First-principles data

Q: What does mTASK give for Co2InAg3Au4 in Amm2 (remark: not the ground state)?
A: The magnetic moment is 0.45 μ_B/atom.